DFT results

With r²SCAN+U, we obtain for Ni10Re2O17 (space group P-3, No. 147) a formation energy of -1.37 eV per atom.
Calculations on ZrReB3 (space group Cmcm, No. 63) with r²SCAN yield a density of 10.15 g/cm³, an energy above competing phases of 111 meV/atom, a cohesive energy of 7.03 eV/atom and a states at Fermi level of 0.34 per eV per atom.
Calculations on ZnAl2SiN4 (space group Pmn2_1, No. 31) (compare: mixture) with BEEF-vdW against the same mixture relaxed again yield an energy in BEEF-vdW above the mixture of its competing phases of -7 meV per atom.
With r²SCAN, we obtain for CsVF3 (space group P6_3/mmc, No. 194) a density of 4.42 g/cm³, an energy above competing phases of 22 meV/atom and a cohesive energy of 4.65 eV/atom.